{"formula": "InNi2", "sg": "C2/m", "xc": "MACE-MPA-0 (machine-learned potential)", "bulk modulus K [GPa]": 108}
{"formula": "CrTi6Sb2", "sg": "Amm2", "xc": "MACE-MPA-0 (machine-learned potential)", "remark": "doubtful: it relaxed to a cell whose proportions differ from the given one's by over 8%", "lowest zone-center optical phonon frequency (negative if imaginary) [cm⁻¹]": 96.39}